DFT results

Q: What does r2SCAN give for a substitutional Ge impurity at the P site in MgNa3HP2O8 [P-1, #2] (substituted fraction x = 1/6)?
A: The calculated largest eigenvalue gap in the neighborhood of the Fermi level is 4.768 eV and the calculated ε(lowest unoccupied) − ε(highest occupied) is 0.558 eV.

Q: What does DSH give for a substitutional Rb impurity at the Cs site in CsF2 [I4/mmm, #139] (substituted fraction x = 1/18)?
A: The calculated largest eigenvalue gap in the neighborhood of the Fermi level is 7.600 eV and the calculated ε(lowest unoccupied) − ε(highest occupied) is 7.600 eV.

Q: What does PBEsol give for Al2Ga3P2As3 [C2, #5]?
A: The calculated largest eigenvalue gap in the neighborhood of the Fermi level is 1.346 eV and the calculated ε(lowest unoccupied) − ε(highest occupied) is 1.346 eV.

Q: What does rev-vdW-DF2 give for neutral Te on the Se site (site 2 of 3) in Ga2In2Se3Te [Cm, #8] (periodic cell with 48 atoms)?
A: The calculated largest eigenvalue gap in the neighborhood of the Fermi level is 0.361 eV and the calculated ε(lowest unoccupied) − ε(highest occupied) is 0.361 eV.